compound  space group  functional  result
tetragonal Ga3Pt4ZrCa2  No. 115  r²SCAN  mean Bader effective charge Q_B of Ca 1.44 e; mean Bader effective charge Q_B of Zr 1.62 e; mean Bader effective charge Q_B of Pt -1.35 e; mean Bader effective charge Q_B of Ga 0.30 e
monoclinic WCaSr2O6  -  r²SCAN  mean Bader effective charge Q_B of Sr 1.63 e; mean Bader effective charge Q_B of Ca 1.57 e; mean Bader effective charge Q_B of W 3.14 e; mean Bader effective charge Q_B of O -1.33 e